DFT results

With LDA, we obtain for ZrGeSi4N8 (space group Pm) (remark: doubtful: it includes the strain energy of another functional's geometry) an energy of mixing from GeSi2N4 and ZrSi2N4 in the P21/m structure of 36.16 meV/atom.